{"formula": "hexagonal HfZr5", "sg": "P6/mmm", "case": "Hf/Zr site exchange, charge: 0", "xc": "r2SCAN", "antisite pair formation energy (nearby sites) [eV]": 0.01}
{"formula": "RhPSe", "sg": "P213", "case": "P and Se on each other's sites, charge: 0", "xc": "r2SCAN", "antisite pair formation energy (nearby sites) [eV]": 0.34}
{"formula": "monoclinic La6Ge2PS3", "sg": "C2/m", "case": "Ge/La site exchange, charge: 0", "xc": "r2SCAN+rVV10", "antisite pair formation energy (nearby sites) [eV]": 7.25}
{"formula": "VRh", "sg": "Cmmm", "case": "Rh and V on each other's sites, charge: 0", "xc": "r2SCAN", "antisite pair formation energy (nearby sites) [eV]": 1.62}
{"formula": "hexagonal ScFe6Sn6", "sg": "P6/mmm", "case": "Sc/Sn site exchange, charge: 0", "xc": "r2SCAN", "antisite pair formation energy (nearby sites) [eV]": 1.72}
{"formula": "monoclinic Sr3Al2As4", "sg": "C2/c", "case": "Al/Sr site exchange, charge: 0", "xc": "r2SCAN+rVV10", "antisite pair formation energy (nearby sites) [eV]": 3.47}
{"formula": "tetragonal Cd2TeSe", "sg": "P-4m2", "case": "Cd/Te site exchange, charge: 0", "xc": "r2SCAN+rVV10", "remark": "ends as another defect, in which an exchanged atom lies far from the site that it was given", "antisite pair formation energy (nearby sites) [eV]": 3.55}
{"formula": "Ti2Ir9Zn", "sg": "P4/mmm", "case": "Ir and Zn on each other's sites, charge: 0", "xc": "r2SCAN", "antisite pair formation energy (nearby sites) [eV]": -0.74}
{"formula": "orthorhombic SbO(AsO4)", "sg": "P2_12_12_1", "case": "As/Sb site exchange, charge: 0", "xc": "r2SCAN", "antisite pair formation energy (nearby sites) [eV]": 1.82}
{"formula": "1T-NbS2", "sg": "P-3m1", "case": "Nb and S on each other's sites, charge: 0", "xc": "r2SCAN+rVV10", "remark": "ends as another defect, in which an exchanged atom lies far from the site that it was given", "antisite pair formation energy (nearby sites) [eV]": 5.69}
{"formula": "Zr3GeO", "sg": "Cmcm", "case": "Ge and Zr on each other's sites, charge: 0", "xc": "r2SCAN", "antisite pair formation energy (nearby sites) [eV]": 4.70}
{"formula": "orthorhombic Nb4Cr2Si5", "sg": "Ibam", "case": "Cr/Nb site exchange, charge: 0", "xc": "r2SCAN", "antisite pair formation energy (nearby sites) [eV]": 0.38}
{"formula": "monoclinic BaSb3", "sg": "C2/m", "case": "Ba/Sb site exchange, charge: 0", "xc": "r2SCAN+rVV10", "antisite pair formation energy (nearby sites) [eV]": 1.85}
{"formula": "stannite CuZn2InSe4", "case": "Cu/Zn site exchange, charge: 0", "xc": "r2SCAN", "antisite pair formation energy (nearby sites) [eV]": 0.21}
{"formula": "cubic Mg3NiO4", "sg": "Pm-3m", "case": "Mg/Ni site exchange, charge: 0", "xc": "r2SCAN+U", "antisite pair formation energy (nearby sites) [eV]": 0.14}
{"formula": "alpha-V3S", "case": "S/V site exchange, charge: 0", "xc": "r2SCAN", "antisite pair formation energy (nearby sites) [eV]": 2.86}
{"formula": "orthorhombic Y2AlGe3", "sg": "Pnma", "case": "Al/Ge site exchange, charge: 0", "xc": "r2SCAN", "remark": "ends as another defect, in which an exchanged atom lies far from the site that it was given", "antisite pair formation energy (nearby sites) [eV]": 0.92}
{"formula": "rhombohedral GaMo4S8", "case": "Ga/Mo site exchange, charge: 0", "xc": "r2SCAN", "antisite pair formation energy (nearby sites) [eV]": 3.19}
{"formula": "rhombohedral MgZnO2", "sg": "R-3m", "case": "Mg/Zn site exchange, charge: 0", "xc": "r2SCAN", "antisite pair formation energy (nearby sites) [eV]": -0.03}
{"formula": "triclinic Ca8Al3", "sg": "P-1", "case": "Al/Ca site exchange, charge: 0", "xc": "r2SCAN", "antisite pair formation energy (nearby sites) [eV]": 1.50}
{"formula": "orthorhombic Sr2Bi2O5", "sg": "Pnma", "case": "Bi/Sr site exchange, charge: 0", "xc": "r2SCAN", "antisite pair formation energy (nearby sites) [eV]": 1.58}
{"formula": "spinel zinc indate", "sg": "Fd-3m", "case": "In/Zn site exchange, charge: 0", "xc": "r2SCAN", "antisite pair formation energy (nearby sites) [eV]": 0.42}
{"formula": "triclinic Sr2Ru7O18", "sg": "P-1", "case": "Ru/Sr site exchange, charge: 0", "xc": "r2SCAN", "remark": "ends as another defect, in which an exchanged atom lies far from the site that it was given", "antisite pair formation energy (nearby sites) [eV]": 4.41}
{"formula": "tetragonal yttrium disilicide", "case": "Si/Y site exchange, charge: 0", "xc": "r2SCAN", "remark": "ends as another defect, in which an exchanged atom lies far from the site that it was given", "antisite pair formation energy (nearby sites) [eV]": 4.33}
{"formula": "hexagonal YPt2B", "sg": "P6_222", "case": "B/Pt site exchange, charge: 0", "xc": "r2SCAN", "remark": "ends as another defect, in which an exchanged atom lies far from the site that it was given", "antisite pair formation energy (nearby sites) [eV]": 3.83}
{"formula": "cubic HfSb", "sg": "P2_13", "case": "Hf/Sb site exchange, charge: 0", "xc": "r2SCAN", "antisite pair formation energy (nearby sites) [eV]": 4.18}
{"formula": "CaIn2", "sg": "P63/mmc", "case": "Ca and In on each other's sites, charge: 0", "xc": "r2SCAN", "remark": "ends as another defect, in which an exchanged atom lies far from the site that it was given", "antisite pair formation energy (nearby sites) [eV]": 2.86}
{"formula": "cubic trinickel silicide", "sg": "Pm-3m", "case": "Ni/Si site exchange, charge: 0", "xc": "r2SCAN", "antisite pair formation energy (nearby sites) [eV]": 1.54}
{"formula": "CuAl2-type Ta2Ni", "case": "Ni/Ta site exchange, charge: 0", "xc": "r2SCAN", "antisite pair formation energy (nearby sites) [eV]": 2.65}
{"formula": "perovskite strontium hafnium sulfide", "sg": "Pnma", "case": "Hf/Sr site exchange, charge: 0", "xc": "r2SCAN", "antisite pair formation energy (nearby sites) [eV]": 2.64}
{"formula": "tetragonal SrNi2As2", "sg": "I4/mmm", "case": "As/Ni site exchange, charge: 0", "xc": "r2SCAN", "antisite pair formation energy (nearby sites) [eV]": 3.57}
{"formula": "NiAs-type cobalt monoantimonide", "sg": "P6_3/mmc", "case": "Co/Sb site exchange, charge: 0", "xc": "r2SCAN", "antisite pair formation energy (nearby sites) [eV]": 4.80}